Compound  Space group  System  Theory  Remark  Density of states within about 0.2 eV of the Fermi energy [states/eV per atom]
Ag5Se2S  Imm2  (100) surface, 4.4 Å film  DFT (r2SCAN)  doubtful  0.318
(001)-oriented tetragonal ZrNiSi surface  I4/mmm  19.4 Å slab  DFT-PBEsol  -  0.697
Hf6CuTe2  P-62m  (10-10) surface, 6.5 Å film  DFT-PBEsol  -  1.444
monoclinic Y2Rh2Zn  C2/c  -  WC  -  0.529